Task: estimate the PET-OMat-S (machine-learned potential) result for a neutral H interstitial (H_i) in Ti2TaB6 in P-31m, #162 (pure-element reservoirs, 27-atom supercell).
Answer: formation energy 1.84 eV